Calculated properties

| Compound | Symmetry | System | Method | Bulk modulus [GPa] |
|---|---|---|---|---|
| RbCrF6 | R-3 | - | r2SCAN+rVV10 | 24 |
| CaTeF₆ | Fm3̄m | - | r2SCAN+rVV10 | 59 |
| BaZn(CO₃)₂ | R3̄ | - | r2SCAN+rVV10 | 83 |
| Ti3Bi | Cmcm | - | GGA-PBEsol | 117 |
| CuZn₂InS₄ | Pmn2₁ | - | r2SCAN meta-GGA | 76 |
| OsBe4Cd3Sn8P16 | I-4 | - | r2SCAN meta-GGA | 72 |
| BaCrReO₆ | P312 | - | r2SCAN meta-GGA | 97 |
| ordered Mg₀.₈Cd₀.₂Te | P3m1 | - | r2SCAN meta-GGA | 38 |
| laitakarite (Bi₄Se₃) | - | - | r2SCAN+rVV10 | 38 |
| cerium brannerite (CeTi₂O₆) | - | - | r2SCAN meta-GGA | 156 |
| Mn₂B₃ | Cmcm | non-spin-polarized | r2SCAN meta-GGA | 314 |
| Ho₂NiSi₃ | Fmmm | - | r2SCAN meta-GGA | 115 |